According to ωB97X-D3(BJ), the transition state of the gas-phase protolysis MoH2(EtCp)2 + N2H4 → MoH2(NH2NH)(EtCp) + EtCpH (singlet path; EtCpH: 1-ethylcyclopentadiene) has a H···C separation in the nascent bond of 1.35 angstrom and a Mayer bond order (MBO) of the H–C bond being formed of 0.54.